DFT results

- bulk SiGe (F-43m) in which 3.12% of the silicon sites are occupied by antimony (impurity density 7.3×10²⁰ cm⁻³), neutral dopants arranged periodically in an ordered alloy, fixed undoped r2SCAN cell, without spin-orbit interaction: r2SCAN (remark: not checked against measurements) energy of the conduction valley at L relative to the band edge (undoped host) 0.421 eV, change on doping in the energy of the conduction valley at L relative to the band edge 0.001 eV
- α-cristobalite SiO2 (101) with silanol number α_OH = 4.9 nm⁻² (single silanols), adsorbed product of the step O-H* + Hf(OiPr)4 → O-Hf(OiPr)3* + iPrOH, at a coverage of 0.61/nm²: r2SCAN on r2SCAN+rVV10 geometries (remark: the product may have lower forms) shift of the vacuum level by the adsorbate (relative to the adsorbate-free surface) -0.51 eV
- InGaZnO4 (space group P2/m), S on O's site, with its cations ordered, on the O site with 2 Ga + 2 Zn neighbours at a mean 2.03 Å, net spin 1 μB at charge +1 and 0 μB at charge 0, in a metastable form at charge 0: DD-r2SCAN (remark: one charge is never the lowest (negative U); such values missed their lab check) emission width at 0 K (electron capture at charge +1) 0.45 eV, emission width at 0 K (hole capture at charge 0) 0.39 eV
- slab model of the orthorhombic Pca21 ZrO2 (111) surface (free-standing, 4 cation layers), polar axis [001], adsorbed species: OH⁻ (positive face) and H⁺ (negative face), 1 each per 46 Å²: r2SCAN+rVV10 (remark: not checked against measurements) mean bond length of O bound to 2 cations (at the polarization's negative face) 2.01 Å, mean Bader charge of O bound to 2 cations (at the polarization's negative face) -1.28 e, mean bond length of O bound to 3 cations (at the polarization's negative face) 2.16 Å, mean Bader charge of O bound to 3 cations (at the polarization's negative face) -1.34 e, mean bond length of O bound to 4 cations (at the polarization's negative face) 2.19 Å, mean Bader charge of O bound to 4 cations (at the polarization's negative face) -1.34 e
- Mo(cyclo[CCHCHCHCHCH])(C6H6) adsorbed on Si-terminated Mo3Si(110): rev-vdW-DF2 net Bader charge on the adsorbate 0.04 e, work function change on adsorption (one adsorbate per 2.03 nm²) -0.68 eV, highest harmonic wavenumber of the adsorbate 3119 cm-1
- the reaction SiN* → N* + Si* on Al/Sc-terminated Al3Sc(111): r2SCAN+rVV10//rev-vdW-DF2 (remark: the same calculation in rev-vdW-DF2 missed its lab check) activation barrier from the adsorbed reactant 0.90 eV
- decomposition of surface-bound AlH2(CH3) to surface-bound AlH2 and CH3 on aluminum-terminated Al3Ta(110): harmonic transition-state theory on optB88-vdW//rev-vdW-DF2 (remark: the same calculation in rev-vdW-DF2 missed its lab check on barriers) log10 of the forward rate constant in s⁻¹ (200 °C) 3.7, log10 of the forward rate constant in s⁻¹ (300 °C) 5.3, log10 of the forward rate constant in s⁻¹ (400 °C) 6.5, log10 of the backward rate constant in s⁻¹ (300 °C, per site at unit coverages) 11.0, log10 of the reaction probability per collision from the gas (300 °C) 0.0
- gaseous SnMe(CF3), name: methyl(trifluoromethyl)tin: ωB97M-V//ωB97X-D3(BJ) ground-state spin multiplicity 1
- pristine NiAl (110) facet, surface Al atom (bonded to 6 Ni and 4 Al, and to C of the adsorbate; level with the adsorbate-free surface's top heavy atom) beside reacted GaEt3 (split into C4H10Ga (on Al and Ni) and C2H5 (on Al and Ni)), at a coverage of 1.08/nm²: r2SCAN ΔSCF on r2SCAN+rVV10 geometries (remark: its lab check passed, but had no case like this; other products may be lower) core-level Al 2p3/2 binding-energy shift (relative to the substrate's own line) 0.05 eV, initial-state part of the Al 2p3/2 shift (relative to the substrate's own line) 0.14 eV, final-state (screening) part of the Al 2p3/2 shift (relative to the substrate's own line) -0.09 eV
- intermediate in the gas-phase ligand metathesis IrF6 + SiCl4 → IrClF5 + SiCl3F, quartet, whose only reacting bonds are the old Ir-F and the new Si-F: ωB97X-D3(BJ) Ir-F distance (bond that the reaction breaks) 2.14 Å, Ir-F Mayer bond order (bond that the reaction breaks) 0.22, Si-Cl distance (bond that the reaction breaks) 3.83 Å, Si-Cl Mayer bond order (bond that the reaction breaks) 0.03, Ir-Cl distance (bond that the reaction forms) 3.89 Å, Ir-Cl Mayer bond order (bond that the reaction forms) 0.00
- diamond cubic Si (space group Fd-3m), Ge on Si's site next to Zn on Si's site, charge +1, spin 3/2, about C3v symmetry, nucleus: Si with 4 Si at 2.36 Å, 5.95 Å from the atom with the most spin, mean of 6 alike: PBEsol on HSE06 geometries (remark: the ground state is unsure; probably depends on the cell's size; sensitive to the k-mesh) net spin on the atom (in its Voronoi cell) 0.029 electrons
- pristine RuAl (110) facet, Cl atom (bonded to Sn, and to Ru of the surface; Cl-Sn 2.78 Å, Cl-surface Ru 2.40 Å) of intact adsorbed SnCl4, at a coverage of 1.00/nm²: r2SCAN on r2SCAN+rVV10 geometries (remark: partly dissociated, with a bond stretched by over 18%; at best metastable, as a reacted form is lower) Bader charge of Cl (ground state) -0.57 e, Bader charge of Cl (with the core hole, counting its charge) -0.03 e, adsorbate's gain of Bader electrons with the core hole (which overstates the charge transfer) 0.61
- H2* + O* → OH* + H* on Ru(0001) (7.9 O/nm² precoverage), lateral cell area: 1.02 nm²: optB88-vdW//rev-vdW-DF2 (remark: not checked against measurements) reaction energy (each species adsorbed separately) -0.16 eV
- gas-phase electron-impact dissociative ionization GaH2(NiPr2) + e⁻ → NiPr2⁺ (rearranged) + GaH2 + 2e⁻: PBE0-D3(BJ)//ωB97X-D3(BJ) (remark: not checked against measurements) thermochemical threshold energy at 0 K 8.39 eV
- amorphous HfO2 surface bearing 6.7 OH groups per nm², reaction Hf(MeCp)2Me2 → Hf(MeCp)2Me* + Me* (Hf(MeCp)2Me2 = dimethylbis(methylcyclopentadienyl)hafnium), slab cell with a surface area of 1.19 nm²: HSE06-D3(BJ)//r2SCAN+rVV10 (remark: not checked against measurements; one patch of a glass that a learned potential made; other bonds change too) reaction energy (from the separated reactants to the adsorbed products, with the surface annealed) -1.38 eV
- gas-phase reaction Sb(NMe2)3 → SbH(NMe2)2 + MeN=CH2: ωB97M-V//PBE0-D3(BJ) (remark: not checked against measurements) activation enthalpy at 298 K (one step) 254.2 kJ/mol, Gibbs energy of activation at 298 K and 1 bar (one step) 254 kJ/mol, Gibbs energy of activation at 500 K and 1 bar (one step) 253 kJ/mol, Gibbs energy of activation at 700 K and 1 bar (one step) 253 kJ/mol